HSE06 on r2SCAN geometries run on amorphous Ga-Zn-O with Ga:Zn = 1:2, Zn atom (bonded to 3 O; to 4 O without the defect; 2.41 Å from the defect) at an O vacancy (charge +2; the missing O was bonded to 1 Ga and 2 Zn; nearest metals Zn at 2.4 Å, Ga at 2.4 Å, Zn at 3.0 Å, Zn at 3.2 Å and Zn at 3.5 Å) (remark: such values missed their lab check; a learned potential made the glass) finished: QCC C_Q for Zn-67 = 58.1 MHz
HSE06 on r2SCAN geometries run on amorphous In-Ga-Zn-O (In:Ga:Zn = 1:1:2), Zn atom (bonded to 4 O at 1.90 to 2.05 Å) (the higher in coupling of 2 such), pristine, quenched model 7 (remark: such values missed their lab check; a learned potential made the glass) finished: QCC C_Q for Zn-67 = 20.6 MHz
HSE06 on r2SCAN geometries run on amorphous In-Ga-Zn-O (In:Ga:Zn = 2:1:2), Zn atom (neighbours O at 2.03, 2.06, 2.19 and 2.50 Å; H at 1.57 Å; nearest metal Zn at 2.72 Å; 1.57 Å from the defect) at interstitial H (charge -1; as H on metal; nearest metals Zn at 1.6 Å, Ga at 2.9 Å, In at 3.0 Å, Zn at 3.0 Å and In at 3.5 Å) (remark: such values missed their lab check; a learned potential made the glass; usually not the lowest form at this charge) finished: QCC C_Q for Zn-67 = -36.2 MHz, quadrupole asymmetry parameter η = 0.65
HSE06 on r2SCAN geometries run on amorphous In-Zn oxide (In:Zn = 1:3), Zn atom (bonded to 4 O; 3.72 Å from the defect) at interstitial H (charge -1; as H on metal; nearest metals Zn at 1.6 Å, Zn at 1.9 Å, In at 2.2 Å, Zn at 3.0 Å and Zn at 3.1 Å) (remark: such values missed their lab check; a learned potential made the glass; usually not the lowest form at this charge) finished: QCC C_Q for Zn-67 = 24.7 MHz
HSE06 on r2SCAN geometries run on amorphous Ga-Zn-O with Ga:Zn = 1:5, Zn atom (neighbours O at 1.92, 1.97 and 2.01 Å; H at 1.63 Å; nearest metal Zn at 2.93 Å; 1.63 Å from the defect) at an O vacancy holding one H (charge -1; as H on metal; the missing O was bonded to 4 Zn; nearest metals Zn at 1.9 Å, Zn at 2.0 Å, Zn at 2.1 Å, Zn at 2.2 Å and Zn at 3.4 Å) (remark: such values missed their lab check; a learned potential made the glass; it may ionize in a larger cell; metals trap two of the electrons, and in HSE06 such forms are almost never as stable as charge +1) finished: QCC C_Q for Zn-67 = 14.0 MHz, quadrupole asymmetry parameter η = 0.80
r²SCAN run on amorphous In-Ga-Zn-O (In:Ga:Zn = 3:1:1), Zn atom (neighbours O at 1.89, 1.96 and 2.05 Å; H at 1.61 Å; nearest metal In at 2.93 Å; 1.61 Å from the defect) at interstitial H (charge -1; as H on metal; nearest metals Zn at 1.6 Å, In at 1.9 Å, In at 3.0 Å, In at 3.4 Å and In at 3.5 Å) (remark: such values missed their lab check; a learned potential made the glass; usually not the lowest form at this charge) finished: QCC C_Q for Zn-67 = -23.7 MHz, quadrupole asymmetry parameter η = 0.66
r²SCAN run on amorphous Ga-Zn-O with Ga:Zn = 1:1, Zn atom (bonded to 5 O at 2.02 to 2.18 Å), pristine, quenched model 8 (remark: such values missed their lab check; a learned potential made the glass) finished: QCC C_Q for Zn-67 = 15.1 MHz, quadrupole asymmetry parameter η = 0.29
r²SCAN run on amorphous In-Ga-Zn-O (In:Ga:Zn = 5:1:6), Zn atom (bonded to 4 O; 3.74 Å from the defect) (the higher in coupling of 2 such) at interstitial H (charge -1; as a hydroxyl; nearest metals Zn at 2.5 Å, Zn at 2.6 Å, Ga at 2.7 Å, In at 2.7 Å and In at 2.8 Å) (remark: such values missed their lab check; a learned potential made the glass; it may ionize in a larger cell; metals trap two of the electrons, and in HSE06 such forms are almost never as stable as charge +1; includes a lasting rearrangement of the glass) finished: QCC C_Q for Zn-67 = 28.0 MHz, quadrupole asymmetry parameter η = 0.46